Calculations on Si on W's site at the 1/2⟨111⟩ 71° mixed dislocation in W (Im-3m) (Burgers vector 1/2⟨111⟩, line along ⟨111⟩, glide plane (110), one defect per 8.2 Å of line) with r2SCAN on PBEsol geometries (remark: this method missed its lab check) yield a segregation energy to the dislocation, sign chosen so that positive means attraction of 1.49 eV.
With PBEsol on r2SCAN+rVV10 geometries, we obtain for a free-standing (110) slab of cubic (Fm-3m) ZrO2 with 12 cation layers (clean surface, symmetry-constrained) (remark: not checked against measurements) a parent bulk phase energy with the monoclinic (P21/c) bulk set to zero of 143.3 meV per cation.
Calculations on the removal of one surface atom as SiF2(g) on OH/H-terminated Si(100)-(2×1), one OH and one H per dimer with the OH all on one side of the row, with 2.5 OH per nm² replaced by F (lateral cell area of 1.18 nm²) with HSE06//r2SCAN+rVV10 (remark: not checked against measurements; an upper bound) yield an E_removal (easiest site found, any ligands from the surface) of 5.09 eV.
With HSE06, we obtain for polar orthorhombic (Pca21) HfO2 with Ce on 12.5% of the cation sites, with the dopants filling adjacent cation planes in turn, normal to the polar phase's b axis (stress-free, Hf28Ce4O64 cell) a direction-averaged clamped-strain static permittivity of 24.0, a static dielectric constant along the long a axis at fixed strain of 20.3, a strain-clamped static dielectric constant εbb of 25.0 and a low-frequency dielectric constant along [001], the polar axis, at constant strain of 26.5.
With LDA, we obtain for wurtzite Al0.75Sc0.25N with Lu on 8.33% of the cation sites (stress-free, one quasi-random Al32Sc12Lu4N48 cell, lowest unconstrained path found for polarization reversal in 48 formula units) (remark: not checked against measurements) a ferroelectric switching barrier of 63.8 meV per formula unit.
With optB88-vdW//rev-vdW-DF2, we obtain for the reaction SiBr2Cl* → SiBr2* + Cl* on Si-terminated ZrSi2(021) (axes c < a < b) (remark: the same calculation in rev-vdW-DF2 missed its lab check; the saddle has no imaginary mode on a rigid slab; the surface itself rearranges) an activation barrier relative to the adsorbed reactant of 0.55 eV.
Calculations on a F atom occupying an O lattice site paired with a Li atom occupying a Zn lattice site in InGaZnO4 (P2/m, no. 10) (Ga and Zn ordered in rows, charge +2, spin 1, on the O site with 3 In and 1 Zn at a mean 2.12 Å, about C1 symmetry, nucleus: Ga with 5 O at 1.85 to 2.09 Å, 1.97 Å from the atom with the most spin, mean of 2 alike) with PBEsol on HSE06 geometries (remark: the isotropic part lacks core polarization) yield an isotropic hyperfine parameter a(⁶⁹Ga) of -25.6 MHz and an axial hyperfine coupling constant b of ⁶⁹Ga (with A∥ = a + 2b) of 0.16 MHz.
Calculations on ScCl3 + Si2H6 → Sc(SiH3)Cl2 + SiH3Cl (silylation, gas phase) with r2SCAN-D4//ωB97X-D3(BJ) (remark: not checked against measurements) yield a ΔHr(T = 298 K) of 140.6 kJ mol⁻¹.
With TASK on r2SCAN geometries, we obtain for zirconium-doped R3m InGaZnO4 with a dopant concentration of 3.1×10²¹ cm⁻³ (25% of the zinc sites) (Ga/Zn layer-ordered crystal, periodic neutral dopants, pristine r2SCAN cell, no SOC) (remark: not checked against measurements) a free-electron density normalized to the dopant density (n/N_dop) of 2.
With PBEsol, we obtain for Ir (Fm-3m, no. 225) (pulled along [100] under a steady isostatic pressure of 4 GPa, otherwise free to deform, stress and strain zeroed after pressurization) (remark: past the first instability in r2SCAN) a true stress at 27.5% tensile strain of 56.0 GPa, a true stress at 30% tensile strain of 55.5 GPa and a true stress at 32.5% tensile strain of 54.4 GPa.
With r2SCAN+rVV10 with spin–orbit coupling, we obtain for Ta_W in free-standing monolayer Janus 2H-WSSe (remark: a carrier spreads over the cell; such values missed their lab check) a (−1/0) defect level above the top of the valence band of 0.41 eV, a (−1/0) defect level below the bottom of the conduction band of 1.17 eV and an ε(0/-1) − E_vac of -5.02 eV.
Calculations on an O atom (bonded to 4 In; 3.13 Å from the defect) at an O vacancy holding two H (charge +2; as one H on metal and a hydroxyl; the missing O was bonded to 4 In; nearest metals In at 1.9 Å, In at 2.2 Å, In at 2.3 Å, In at 2.5 Å and In at 3.7 Å) in amorphous In2O3 with LAK on r2SCAN geometries (remark: such values missed their lab check; a learned potential made the glass) yield a NQCC C_Q for ¹⁷O of -1.99 MHz.
Calculations on the transition state for the gas-phase protolysis reaction SiH3N(CH3)2 + HCl → SiH3Cl + HN(CH3)2 (singlet reaction channel) with ωB97X-D3(BJ) yield a modulus of the imaginary frequency ω‡ of 42 cm⁻¹ and a net Hirshfeld charge on the first reactant moiety of 0.41 e.
Calculations on the recoil ejection of F from the surface of rearranged form of amorphous SiO2 with F (outward normal impulse on an outermost fluorine atom bound to 1 surface silicon atom, 1.45 nm² simulation cell at 0 K) with RPBE on r2SCAN geometries (remark: not checked against measurements; a learned potential made the glass) yield a vertical dissociation energy for removing a neutral fluorine atom at fixed geometry of 6.75 eV.
With r²SCAN, we obtain for wurtzite Al0.67Sc0.33N with O on 12.5% of the anion sites and compensating vacancies on 4.17% of the cation sites (stress-free, one quasi-random Al30Sc16N42O6 cell, uniform polarization reversal through the layered hexagonal structure) (remark: the same calculation in r2SCAN+rVV10 missed its lab check; real films switch at far lower fields) an ideal coercive field from the steepest point of the switching energy profile, forward of 14.5 MV/cm and an intrinsic coercive field from max. dE/dP along the path, backward switching of 14.2 MV/cm.
Calculations on the reaction CoCp2 → Co(C5H5)* + C5H5* (CoCp2 = bis(cyclopentadienyl)cobalt) at a full inhibitor layer of acetylacetone (enol) (bound by Hacac → C5H7O2* + ½ H2; 2.7 per nm²) on pristine Co(0001) (1.47 nm² supercell, gas pressure 10 Pa) with transition-state theory on r2SCAN+rVV10 (remark: not checked against measurements; a structure isn't fully relaxed; a surface atom is drawn up, over an unknown barrier; from a constrained structure, not a true saddle; the inhibitors move aside, over an unknown barrier; with estimated vibrations) yield a log10 of the pre-exponential factor for the reaction from the adsorbed state in s⁻¹ at 250 °C of 11.2 and a log10 of the forward rate constant from the adsorbed state (s⁻¹) at 250 °C of -33.3.